BaMg6Zn2 (P4/mmm)
functional: DFT-r2SCAN
absorption of a small sphere in water (400 to 700 nm): 11 μm²/μm³
absorption of a small sphere in water (700 to 1350 nm): 3.1 μm²/μm³

HfAl2Si (Cmcm)
functional: DFT-r2SCAN
absorption of a small sphere in water (400 to 700 nm): 8.9 μm²/μm³
absorption of a small sphere in water (700 to 1350 nm): 2.5 μm²/μm³

LaCu2Sb2O4Se2 (I4/mmm)
functional: r2SCAN+rVV10
absorption of a small sphere in water (400 to 700 nm): 9.0 μm²/μm³
absorption of a small sphere in water (700 to 1350 nm): 9.8 μm²/μm³

AuPd₂Sc (P4/mmm, No. 123)
functional: DFT-r2SCAN
absorption of a small sphere in water (400 to 700 nm): 8.9 μm²/μm³
absorption of a small sphere in water (700 to 1350 nm): 2.3 μm²/μm³

SbTe₅Y₆ (C2/m, No. 12)
functional: r2SCAN+rVV10
absorption of a small sphere in water (400 to 700 nm): 17 μm²/μm³
absorption of a small sphere in water (700 to 1350 nm): 25 μm²/μm³

hexagonal close-packed titanium
functional: DFT-r2SCAN
absorption of a small sphere in water (400 to 700 nm): 12 μm²/μm³
absorption of a small sphere in water (700 to 1350 nm): 3.7 μm²/μm³

InPt₄Sc₃ (R3̄m, No. 166)
functional: DFT-r2SCAN
absorption of a small sphere in water (400 to 700 nm): 27 μm²/μm³
absorption of a small sphere in water (700 to 1350 nm): 4.7 μm²/μm³

AgHf₄S₈ (F4̄3m, No. 216)
functional: DFT-r2SCAN
absorption of a small sphere in water (400 to 700 nm): 5.1 μm²/μm³
absorption of a small sphere in water (700 to 1350 nm): 2.4 μm²/μm³